r²SCAN-D4/SMD//B3LYP-D4 predicts that the Si–N scission of a water-solvated silicon nitride cluster (Si(NH2)3-NHSi(NH2)3) by HF in combination with the H3O⁺ cation (associative mechanism, 3 additional explicit waters, preformed etchant complex at 1 mol/L) (remark: this method missed its lab check) has a Gibbs energy of the seventh transition state relative to the separated reactants (H transfer, 25 °C) of -131.2 kJ/mol, a relative Gibbs energy of adduct IM7 at 25 °C (separated reactants = 0) of -134.4 kJ mol⁻¹, a Gibbs energy of the eighth transition state relative to the separated reactants (Si-N breaks, 25 °C) of -118.8 kJ/mol and a ΔG_PC relative to isolated reactants (T = 25 °C) of -174.3 kJ mol⁻¹.

ωB97M-V/SMD//B3LYP-D4 gives aqueous Si–N bond hydrolysis in the silicon nitride model cluster Si(NH2)2(OH)-NHSiH3 with assistance from H2PO4⁻ (associative attack at 1 molar etchant, with 3 more water molecules included explicitly) (remark: this method missed its lab check) a Gibbs energy of the seventh transition state relative to the separated reactants (H transfer, 25 °C) of -1.9 kJ/mol, a relative Gibbs energy of adduct IM7 at 25 °C (separated reactants = 0) of -15.9 kJ mol⁻¹, a Gibbs energy of the eighth transition state relative to the separated reactants (Si-N breaks, 25 °C) of -4.3 kJ/mol and a ΔG_PC relative to isolated reactants (T = 25 °C) of -57.2 kJ mol⁻¹.